Simulation summary

| formula | space group | system | functional | result |
|---|---|---|---|---|
| RhPt₃ | Pmmm | - | r2SCAN+rVV10 | density of states within about 0.2 eV of the Fermi level 1.795 states/eV per atom |
| VB₃ | R3̄m | same cell size and shape as WB₃ | r2SCAN meta-GGA | density of states within about 0.2 eV of the Fermi level 0.436 states/eV per atom |
| Sr₂Ir₂GaSi | P4mm | - | HSE06 hybrid DFT | density of states within about 0.2 eV of the Fermi level 0.417 states/eV per atom |
| Al2NiSi | P63/mmc | - | HSE06 hybrid DFT | density of states within about 0.2 eV of the Fermi level 0.453 states/eV per atom |
| D019 Ni₃Sn | - | biaxially strained by -0.8% in the (101̄0) plane | WC | density of states within about 0.2 eV of the Fermi level 0.587 states/eV per atom |
| Ca₂IrGaN | P4/mmm | - | r2SCAN meta-GGA | density of states within about 0.2 eV of the Fermi level 0.476 states/eV per atom |
| Ca2PtPd | P4/mmm | - | WC+SOC | density of states within about 0.2 eV of the Fermi level 0.292 states/eV per atom; mean Fermi velocity 6.135 10⁵ m/s |
| Al4NPBi2 | Pm | - | DFT (PBEsol) | density of states within about 0.2 eV of the Fermi level 0.272 states/eV per atom |